Ti6PdAu (space group Pm-3) / DFT (r2SCAN) / states at the Fermi level per eV per atom of its element (Ti 3d) 0.90 / states at the Fermi level per eV per atom of its element (Pd 4d) 0.16 / states at the Fermi level per eV per atom of its element (Au 5d) 0.074